Computed values

We ran harmonic phonons (r2SCAN+U+rVV10, with PBEsol+U's Born charges) on monoclinic CrICl₂ (C2/m) and found that its r2SCAN+U frequency of the lowest zone-center optical mode (imaginary reported as negative) is 60 1/cm, its max. phonon frequency at q = 0 (r2SCAN+U, without NAC) is 349 1/cm, its minimum phonon frequency over cell-doubling q-points calculated with r2SCAN+U (negative values indicate imaginary modes) is 19 1/cm, its r2SCAN+U most negative phonon frequency (0 if no imaginary modes) is 0 1/cm, its highest r2SCAN+U phonon frequency is 362 1/cm and its mean phonon wavenumber at the r²SCAN+U level is 181 1/cm.